Q: What does HSEsol give for α-MgH2 [P42/mnm]?
A: The calculated band-gap energy is 4.61 eV.

Q: What does r²SCAN give for rhombohedral ordered Al0.5In0.5N [R-3m]?
A: The calculated band-gap energy is 2.23 eV.
Experimentally, Al0.5In0.5N (alloy, wurtzite, P63mc) has an optical gap of 2.56 eV (film, sputtered on sapphire, degenerate n-type 10^20-10^21 cm-3, Burstein-Moss shifted).

Q: What does PBE give for tetragonal AgTi [I41/amd]?
A: The calculated band-gap energy is 0.00 eV.

Task: estimate the SCAN result for cubic SrPb3Te4 [Pm-3m].
Answer: calculated band-gap energy 0.96 eV

Q: What does PBEsol give for Al2AsSb [P-4m2] (+2.4% uniaxial strain along [001], other dimensions held)?
A: The calculated band-gap energy is 0.59 eV.

Q: What does LDA give for antifluorite Rb2Te [Fm-3m] (under uniaxial strain of -3% in the [001] direction, other dimensions fixed)?
A: The calculated band-gap energy is 1.84 eV.
As measured, unstrained Rb2Te (phase not stated) has a band gap of 3.3 eV.

Q: What does vdW-DF-C09 give for cubic AuGa2 [Fm-3m] (+3% equibiaxial strain in (001), other strain components zero)?
A: The calculated band-gap energy is 0.00 eV.
As measured, unstrained AuGa2 (CaF2 type, Fm-3m) has a band gap of 0 eV (a metal, no gap).

Q: What does PBEsol give for trigonal LaAl2Sb2 [P-3m1] (at the lattice parameters of LaAl2Ge2)?
A: The calculated band-gap energy is 0.00 eV.